DFT results

compound  symmetry  theory  result
BeS  R3m  r²SCAN  average volume per atom 14.4 Å^3/atom
Ta12Ag6N5  C2/m  GGA-PBEsol  ρ_calc 14.27 g/cm3; signed distance to the hull of all other phases (positive above) 115 meV per atom; DOS at the Fermi level 0.41 per eV per atom